DFT results

Task: estimate the LDA on r2SCAN+rVV10 geometries result for a free film of brookite (Pbca) TiO2 (with water at a chemical potential of -1.0 eV from a free molecule's energy at 0 K, from bulk and surface energies alone) (remark: the same calculation in r2SCAN+rVV10 missed its lab check; probably wrong, as the bulk phases come out in the wrong order; rough under about 2 nm).
Answer: thickness above which it is more stable than the rutile (P42/mnm) phase (at that phase's density) 0.72 nm